Simulation summary

## (100) orthorhombic Pt₃Fe₂ surface in Fdd2, No. 43
RPBE results
adsorption energy of H by RPBE: -0.27 eV

## LaMg3 in Fm-3m, (110) surface, slab: large
RPBE results
adsorption energy of H by RPBE: -0.57 eV

## (0001) trigonal Hf₆CO surface in P3̄1c, No. 163
RPBE results
adsorption energy of H by RPBE: -1.017 eV

## (001) tetragonal W₃Nb₂Ta₄ surface in I4/mmm, No. 139, slab: large
RPBE results
adsorption energy of H by RPBE: -0.69 eV

## Pd9Te4 in P21/c, (110) surface
RPBE results
adsorption energy of H by RPBE: 0.06 eV
adsorption energy of CO by RPBE: -0.955 eV
adsorption energy of H less that of CO by RPBE: 1.02 eV

## Hf2MoIn in Fm-3m, (110) surface, slab: large
RPBE results
adsorption energy of H by RPBE: -0.96 eV

## HfIn in P4/mmm, (101) surface
RPBE results
adsorption energy of H by RPBE: -0.62 eV
adsorption energy of OH by RPBE: -1.42 eV
adsorption energy of H less that of OH by RPBE: 0.79 eV

## (100) monoclinic PtSc₂Ge surface in P2₁/m, No. 11
RPBE results
adsorption energy of H by RPBE: -0.35 eV
adsorption energy of CH3 by RPBE: 0.61 eV
adsorption energy of H less that of CH3 by RPBE: -0.96 eV

## (101) tetragonal PtPd₁₄Mg surface in P4/mmm, No. 123
RPBE results
adsorption energy of H by RPBE: -0.49 eV
adsorption energy of O by RPBE: 1.02 eV
adsorption energy of H less that of O by RPBE: -1.52 eV

## (0001) CaCu5-type Cu₅Y surface, slab: large
RPBE results
adsorption energy of H by RPBE: -0.34 eV

## (110) cubic Ir₃Ba₂O₉ surface in I23, No. 197
RPBE results
adsorption energy of H by RPBE: -0.89 eV
adsorption energy of CH3 by RPBE: 0.44 eV
adsorption energy of H less that of CH3 by RPBE: -1.33 eV

## (010) monoclinic ZnCu₂SiTeS₃ surface in Cm, No. 8
RPBE results
adsorption energy of H by RPBE: 0.75 eV

## monoclinic ordered BeSiAs₁.₅P₀.₅ in C2, No. 5
RPBE results
adsorption energy of H by RPBE: -0.51 eV

## VFeCoGa in F-43m, (110) surface
RPBE results
adsorption energy of H by RPBE: -0.74 eV
adsorption energy of CH3 by RPBE: 0.36 eV
adsorption energy of H less that of CH3 by RPBE: -1.10 eV

## (101) orthorhombic IrCeGe surface in Pnma, No. 62
RPBE results
adsorption energy of H by RPBE: -0.44 eV
adsorption energy of OH by RPBE: -1.05 eV
adsorption energy of H less that of OH by RPBE: 0.60 eV

## (010) orthorhombic GaY₃O surface in Cmcm, No. 63
RPBE results
adsorption energy of H by RPBE: -0.92 eV